beta-CSi, Rh dopant on a Si site, 3C polytype, charge 0, spin 1/2, about C3v symmetry, nucleus: Rh with 4 C at 1.99 to 2.03 Å, part of the defect and with the most spin by PBEsol on HSE06 geometries (remark: transition-metal guests' couplings missed their lab check; the orbital term is left out, and may be large) => isotropic ¹⁰³Rh hyperfine coupling a 3.26 MHz, axial ¹⁰³Rh hyperfine coupling b (A∥ = a + 2b) -9.96 MHz
wurtzite GaN (space group P6₃mc), Rh dopant on a Ga site, charge -1, spin 3/2, about C3v symmetry, nucleus: Rh with 4 N at 2.13 Å, part of the defect and with the most spin by DFT-HSE06 (remark: transition-metal guests' couplings missed their lab check; the orbital term is left out, and may be large) => isotropic ¹⁰³Rh hyperfine coupling a 44.4 MHz, axial ¹⁰³Rh hyperfine coupling b (A∥ = a + 2b) 0.12 MHz
monoclinic O₂Zr (space group P2₁/c), Rh dopant on a Zr site, charge +2, spin 3/2, about C1 symmetry, nucleus: Rh with 6 O at 1.83 to 2.13 Å, part of the defect and with the most spin by PBEsol on HSE06 geometries (remark: transition-metal guests' couplings missed their lab check; a lower, rearranged state exists; the orbital term is left out, and may be large) => isotropic ¹⁰³Rh hyperfine coupling a 17.3 MHz, axial ¹⁰³Rh hyperfine coupling b (A∥ = a + 2b) -3.81 MHz
argutite (GeO₂), Rh dopant on a Ge site, charge 0, spin 1/2, about D2h symmetry, nucleus: Rh with 6 O at 1.93 to 1.95 Å, part of the defect and with the most spin by DD-PBE0 on HSE06 geometries (remark: transition-metal guests' couplings missed their lab check; the orbital term is left out, and may be large) => isotropic ¹⁰³Rh hyperfine coupling a 42.3 MHz, axial ¹⁰³Rh hyperfine coupling b (A∥ = a + 2b) 23.5 MHz